DFT results

crystal; symmetry; system; theory; median phonon mean free path for heat conduction [nm]; median vg of heat-carrying phonons [km/s]; τ_median of heat-conducting phonons [ps]
LaSnSbO6; P312; at 600 K; r²SCAN; 14; 2.7; 5.2
Cs2Li2O4Ti; P-1; temperature: 300 K; r²SCAN; 15; 2.0; 7.1
Al4O7V; Cmcm; temperature: 600 K; r²SCAN+U; 24; 3.8; 6.4
As2K4Pt; R-3m; temperature: 300 K; r²SCAN+rVV10; 16; 1.6; 8.7
gamma-N3Nb4; I4/mmm; temperature: 300 K; r²SCAN; 36; 2.4; 16
CaSb2Zn2; P-3m1; temperature: 300 K; r²SCAN+rVV10; 29; 2.1; 12
BiCa2MgN; P4/mmm; temperature: 300 K; r²SCAN; 13; 2.5; 7.6
AsNdOZn; P4/nmm; temperature: 300 K; r²SCAN; 18; 2.3; 9.5
FMnO; C2/m; temperature: 300 K; r²SCAN+U; 29; 3.9; 6.6
FeAlF6; R-3; at 300 K; r²SCAN+U; 18; 3.2; 5.1
B2 InRh; -; temperature: 300 K; r²SCAN; 10; 2.0; 5.3
F6KNaTh; P-3; temperature: 300 K; r²SCAN; 6.9; 1.8; 4.1